When an O vacancy holding one H (charge 0; as H on metal; the missing O was bonded to 3 Ga; nearest metals Ga at 1.7 Å, Ga at 2.2 Å, Ga at 2.3 Å, Zn at 3.2 Å and Ga at 3.5 Å) in a-Ga-Zn-O (cation ratio Ga:Zn = 5:1) is calculated with r²SCAN (remark: not checked against measurements; a learned potential made the glass; this form is never the stable one in HSE06), the In, Ga and H hyperfine-induced ESR width (SD of the full spectrum about its centre) is 114.4 mT, the square root of the second central moment of the full EPR spectrum due to In, Ga and H hyperfine interactions without the nucleus contributing most is 34.7 mT and the participation ratio (PR) of the spin density as a fraction of a roughly 170-atom cell is 0.037.

We ran harmonic transition-state theory on rev-vdW-DF2 on the reaction AlH(iPr-amd)* → AlH* + iPr-amd* on Al-terminated θ-CuAl2(001) (iPr-amd: N,N'-diisopropylacetamidinate) (remark: this method missed its lab check on barriers; the saddle has no imaginary mode on a rigid slab) and found that its log10 k_fwd (s⁻¹) at 200 °C is 1.6, its log10 k_fwd (s⁻¹) at 300 °C is 3.7, its log10 k_fwd (s⁻¹) at 400 °C is 5.1 and its log10 of the reverse rate coefficient in s⁻¹ per surface site at 300 °C, for unit coverages of the reacting species is 2.5.

We ran r2SCAN+rVV10 on the band of the bend of OH bonded to Si (the lower in wavenumber of 2 such; 11 modes per cell) on OH/4H-SiC(0001) (1 ML, Si on-top sites) (1.0 nm² cell) (remark: an idealized termination) and found that its ν̃_harm of the band's lowest-wavenumber component is 988 cm⁻¹ and its ω_harm (highest mode of the band) is 1022 cm⁻¹.

We ran r2SCAN+rVV10 on rescaled PBEsol geometries on adsorbed atomic H on the (111) surface of platinum (Fm-3m) (unreconstructed, with the A step (close-packed, with a square microfacet), on the vicinal (557) surface with terraces 13.6 Å wide, one H per 8.3 Å of step, with H at the step, bonded to 2 Pt of the step's edge) (remark: not checked against measurements; a single point with large forces left, so relaxing it would change the energy) and found that its relative energy ΔE with respect to the most favorable terrace site is -0.16 eV.

When the gas-phase dissociation Se(SiMe3)⁻ → Se + SiMe3⁻ is calculated with ωB97M-V//ωB97X-D3(BJ) (remark: not checked against measurements), the dissociation energy D_0 is 4.97 eV.

We ran r2SCAN-D4//ωB97X-D3(BJ) on the gas-phase oxidative addition Ru(chd)(CO)2 + Si2H6 → Ru(SiH3)2(chd)(CO)2 (chd: 1,3-cyclohexadiene) (remark: the same calculation in ωB97M-V missed its lab check on transition metals' reaction enthalpies; the path may end in a higher isomer of the product) and found that its enthalpy change from reactants to products at 298 K is -141.3 kJ mol⁻¹.

We ran RPBE-D3//r2SCAN+rVV10 on SiH2I2 adsorbed on α-cristobalite SiO2(101) with 4.9 single silanols per nm² (coverage 0.61 per nm², intact) (remark: the same calculation in r2SCAN+rVV10 missed its lab check) and found that its adsorption energy E_ads (negative = exothermic) is -0.48 eV.

When the potassium–krypton neutral-atom pair in isolation (lowest electronic state found, relative to the separate atoms) is calculated with scalar-relativistic ωB97M-V (remark: not checked against measurements), the potential energy of interaction with the atoms 0.25 Å apart is 7550.7 eV, the potential energy of interaction with the atoms 0.3 Å apart is 4929.3 eV, the potential energy of interaction with the atoms 0.35 Å apart is 3413.1 eV, the potential energy of interaction with the atoms 0.4 Å apart is 2462.6 eV, the potential energy of interaction with the atoms 0.45 Å apart is 1764.8 eV and the potential energy of interaction with the atoms 0.5 Å apart is 1280.0 eV.

When the gas-phase dissociative electron attachment e⁻ + MoCl3(NEt2) → MoCl2(NEt2)⁻ + Cl is calculated with PBE0-D3(BJ)//ωB97X-D3(BJ) (remark: not checked against measurements), the 0 K thermochemical limit for the reaction is 2.22 eV.

When the gallium–strontium neutral-atom pair in isolation (lowest electronic state found, relative to the separate atoms) is calculated with scalar-relativistic r2SCAN (remark: not checked against measurements), the potential energy of interaction with the atoms 0.25 Å apart is 11904.8 eV, the potential energy of interaction with the atoms 0.3 Å apart is 7642.4 eV, the potential energy of interaction with the atoms 0.35 Å apart is 5124.0 eV, the potential energy of interaction with the atoms 0.4 Å apart is 3580.5 eV, the potential energy of interaction with the atoms 0.45 Å apart is 2551.8 eV and the potential energy of interaction with the atoms 0.5 Å apart is 1869.4 eV.

When the etch step (*Si)2(*SiBr)SiBr + H2O(g) → (*Si)2SiBr(OH) + *SiHBr (H2O breaking the Si-Si dimer bond) on Si(100)-(2×1), with one Br on each dimer atom (1.18 nm² cell) is calculated with HSE06-D3(BJ)//r2SCAN+rVV10 (remark: r2SCAN+rVV10 missed its lab check on barriers), the E(TS) − E(adsorbed reactants) is 1.79 eV, the relative TS energy (separated reactants = 0) is 1.63 eV and the activation energy of the reverse reaction is 1.40 eV.

We ran rev-vdW-DF2 on a 5-layer stack of WS2 in AbA CaC BcB CbC BaB stacking (sites lettered from the bottom, anions in capitals) (remark: not checked against measurements) and found that its difference in mean electrostatic potential at the atomic sites (layer 2 minus layer 1, counted from the bottom) is 68.9 mV, its difference in mean electrostatic potential at the atomic sites (layer 3 minus layer 2, counted from the bottom) is 60.7 mV, its difference in mean electrostatic potential at the atomic sites (layer 4 minus layer 3, counted from the bottom) is -0.1 mV and its difference in mean electrostatic potential at the atomic sites (layer 5 minus layer 4, counted from the bottom) is -68.3 mV.

When an H atom (of a hydroxyl; nearest O at 1.009 and 1.59 Å; its O has Ga at 1.95 Å (which has 5 O), Zn at 2.03 Å (5 O), In at 2.26 Å (5 O)) at an O vacancy holding two H (charge +2; as one H on metal and a hydroxyl; the missing O was bonded to 2 In, 1 Ga and 1 Zn; nearest metals Ga at 2.0 Å, In at 2.2 Å, Zn at 2.5 Å, In at 2.5 Å and Zn at 3.2 Å) in InGaZnO4 (amorphous) is calculated with HSE06 on r2SCAN geometries (remark: such values missed their lab check, which had only other elements; a learned potential made the glass), the ²H quadrupolar coupling constant (C_Q) is 0.171 MHz and the η (EFG) is 0.02.

We ran r2SCAN+rVV10//rev-vdW-DF2 on SiCl4(ads) on HfSi(210) (Si-term., b < c < a) (remark: the same calculation in rev-vdW-DF2 missed its lab check) and found that its E_ads (negative if bound) is -0.68 eV and its formation energy referenced to gas-phase HCl, SiH4 and H2 is -4.00 eV.

When wurtzite-type AlN with beryllium substituted on 8.33% and germanium on 8.33% of the cation sites (stress-free, one quasi-random Al40Be4Ge4N48 cell, single domain) is calculated with HSE06 (remark: the same calculation in r2SCAN+rVV10 missed its lab check), the d33 is 5.0 pm/V, the d31 is -2.0 pm/V, the d15 is -2.3 pm/V and the effective piezoelectric coefficient d33,f of a clamped film along c is 3.81 pm/V.

When the first transition state in the aqueous cleavage of the Si-O bond of Si(NH2)(OH)2-OSiH3 (a cluster model of silicon oxynitride) by HF (3 further explicit waters, etchant at 1 mol/L, associative path; at this point: Si-F forms) is calculated with ωB97M-V/SMD//B3LYP-D4, the Wiberg bond index of the Si–O bond to the leaving group is 0.74, the IAO partial charge of the central Si is 1.91 e, the IAO charge on the leaving O is -1.02 e and the forming-bond Si–F Wiberg index is 0.13.

We ran LAK on r2SCAN geometries on an O atom (bonded to 2 In and 2 Zn; 3.02 Å from the defect) at an O vacancy (charge +2; the missing O was bonded to 1 In, 1 Ga and 1 Zn; nearest metals Zn at 2.1 Å, Ga at 2.4 Å, In at 2.5 Å, In at 3.0 Å and Zn at 3.0 Å) in amorphous indium gallium zinc oxide with an atomic ratio of In:Ga:Zn = 4:2:3 (remark: such values missed their lab check; a learned potential made the glass; the sign means little, as η is near 1) and found that its nuclear quadrupole coupling constant C_Q of ¹⁷O is 2.21 MHz.

We ran r²SCAN on the Mn-decorated Σ5(001) twist GB in fcc-Rh (substituting for Rh, 2.77 solute atoms per nm²) and found that its shortest Mn-Rh contact is 2.74 Å, its q_Bader(Mn solute) is 0.92 e, its normal expansion relative to the clean grain boundary is 0.02 Å and its magnetic moment of the Mn solute is 3.98 Bohr magnetons.

When intact adsorbed hexafluoroacetylacetone (enol) on monoclinic HfO2(-111) hydroxylated to 2.3 bridged and 2.3 terminal OH groups/nm² (coverage 0.76 per nm²) is calculated with r2SCAN on r2SCAN+rVV10 geometries (remark: at best metastable, as a reacted form is lower; a bond of the surface opens), the vacuum level with the adsorbate relative to that of the adsorbate-free surface is -0.24 eV.

When rutile TiO2 with 1 Ga for Ti and 1 interstitial H in 8 formula units (lowest arrangement found, stress-free, space group P1, the ideal rutile cell's axes a ≤ b) is calculated with PBEsol (remark: the same calculation in r2SCAN+rVV10 missed its lab check; the cell is polar, so this may be a frozen ferroelectric's response; undoped rutile TiO2 comes out much too soft), the frequency of the soft mode polarized along a is 25 cm⁻¹, the b-axis soft-mode frequency is 25 cm⁻¹, the soft phonon frequency for polarization along c is 86 cm⁻¹, the soft-mode fraction of the ionic dielectric tensor component ε_ion,aa is 0.73, the fractional soft-mode contribution to ε_ion along b is 0.72 and the soft-mode fraction of the ionic dielectric tensor component ε_ion,cc is 0.68.

When In- and Ta-codoped o-Hf0.5Zr0.5O2 (Pca2₁), In at 12.5% and Ta at 12.5% of the cation sublattice (stress-free, one quasi-random Hf12Zr12In4Ta4O64 cell) is calculated with r2SCAN+rVV10, the average Bader charge per In atom is 2.03 e, the average Bader charge per Hf atom is 2.73 e, the average Bader charge per Zr atom is 2.69 e, the average Bader charge per Ta atom is 3.04 e and the average Bader charge per O atom is -1.33 e.

We ran PBEsol at r2SCAN's lattice on a P_Zn center in B4 zinc oxide (charge +3, C3v symmetry, local vibrational mode: the 2nd highest of 3 found about its light atoms, mainly a stretch of O-P) (remark: its lab check passed, but had no case like this; further local modes may be missing) and found that its harmonic wavenumber is 899 cm⁻¹.

When O-vacancy defect near the interface of an amorphous SiO2 film on amorphous InGaZnO4 (model #2) (5.7 Å into the amorphous SiO2 from interface 1) is calculated with HSE06 (remark: one site in one model; a metastable level; this method missed its lab check), the +1/0 CTL referenced to the VBM of amorphous InGaZnO4 is 0.37 eV.

We ran transition-state theory on rev-vdW-DF2//r2SCAN+rVV10 on the reaction Hf(NMe2)4 → Hf(NMe2)3* + NMe2* (Hf(NMe2)4 = tetrakis(dimethylamido)hafnium) at a full inhibitor layer of methanesulfonic acid (bound by MeSO3H → CH3SO3* + ½ H2; 5.7 per nm²), less one molecule per cell, on clean (0001) facet of Ru (1.57 nm² cell, gas at 10 Pa) (remark: not checked against measurements; from a constrained structure, not a true saddle; with estimated vibrations) and found that its decadic logarithm of the rate coefficient in s⁻¹ for reaction out of the adsorbed state at 250 °C is -35.1.